First-principles data

Within r2SCAN, a defect pair of an Al dopant on a Sn site and a Nb dopant on a Sn site (Al_Sn–Nb_Sn) in rutile stannic oxide (charge 0, atom: Nb with 6 O at 1.93 to 2.08 Å, part of the defect) is found to have a Bader charge of Nb (ground state) of 2.87 e. the gas-phase dissociation GaH(AsH3)⁺ → Ga(AsH3)⁺ + H was studied in ωB97M-V//ωB97X-D3(BJ) (remark: not checked against measurements), where its dissociation energy at 0 K equals 0.74 eV.